DFT results

Compound & Symmetry & Method & Remark & Result \\
\hline
Ti$_{2}$NiAu & #99 & HSE06 hybrid DFT & - & elastic constant C13 136.4 GPa; elastic constant C33 207.6 GPa; elastic constant C44 96.50 GPa; Poisson's ratio (Hill average) 0.317; longitudinal speed of sound in a polycrystal 5.063 km/s; transverse speed of sound in a polycrystal 2.620 km/s \\
MgSnSbBi & #160 & DFT (PBEsol) & - & elastic constant C13 23.01 GPa; elastic constant C33 37.60 GPa; elastic constant C44 8.13 GPa; Poisson's ratio (Hill average) 0.389; longitudinal speed of sound in a polycrystal 2.796 km/s; transverse speed of sound in a polycrystal 1.190 km/s \\
Ba$_{2}$Cr$_{2}$OSe$_{2}$F$_{2}$ & #139 & DFT (PBEsol) & not the ground state & elastic constant C13 41.01 GPa; elastic constant C33 75.92 GPa; elastic constant C44 33.09 GPa; largest spin moment on one atom 3.090 μB; Poisson's ratio (Hill average) 0.277; longitudinal speed of sound in a polycrystal 4.241 km/s \\
Pd$_{2}$PtCu & #123 & N12 & - & elastic constant C13 165.8 GPa; elastic constant C33 214.9 GPa; elastic constant C44 85.86 GPa; Poisson's ratio (Hill average) 0.360; longitudinal speed of sound in a polycrystal 4.380 km/s; transverse speed of sound in a polycrystal 2.049 km/s \\
SrAg$_{2}$Se$_{2}$ & #164 & HISS+SOC & - & elastic constant C13 34.14 GPa; elastic constant C33 83.18 GPa; elastic constant C44 19.50 GPa; Poisson's ratio (Hill average) 0.309; longitudinal speed of sound in a polycrystal 3.644 km/s; transverse speed of sound in a polycrystal 1.916 km/s \\
Ru$_{2}$CuAl & #123 & r2SCAN meta-GGA & - & elastic constant C13 191.8 GPa; elastic constant C33 308.3 GPa; elastic constant C44 169.3 GPa; Poisson's ratio (Hill average) 0.292; longitudinal speed of sound in a polycrystal 6.355 km/s; transverse speed of sound in a polycrystal 3.443 km/s \\
MgHgS$_{2}$ & #160 & N12 & - & elastic constant C13 38.22 GPa; elastic constant C33 89.97 GPa; elastic constant C44 15.78 GPa; Poisson's ratio (Hill average) 0.354; longitudinal speed of sound in a polycrystal 4.021 km/s; transverse speed of sound in a polycrystal 1.910 km/s \\
FeNiSi$_{2}$ & #123 & HSE06 hybrid DFT & - & elastic constant C13 161.1 GPa; elastic constant C33 264.4 GPa; elastic constant C44 15.66 GPa; largest spin moment on one atom 1.702 μB; Poisson's ratio (Hill average) 0.411; longitudinal speed of sound in a polycrystal 6.143 km/s \\